{"formula": "Zr₃Pd₄Ge₄", "sg": "#71", "xc": "r2SCAN", "Pd-site V_zz [×10²¹ V/m²]": -1.91, "η_Q(Pd)": 0.43, "absolute value of eQV_zz/h at the palladium nucleus [MHz]": 30.5, "position of the highest-frequency peak in the palladium NQR spectrum [MHz]": 8.84}
{"formula": "LiTa₃O₈", "sg": "#14", "xc": "r2SCAN", "hole eff. mass (3° from c) [m0]": 2.2, "hole effective mass along the b axis [m0]": 4.2, "effective mass of holes at 3° to the bc-plane normal [m0]": 8.8}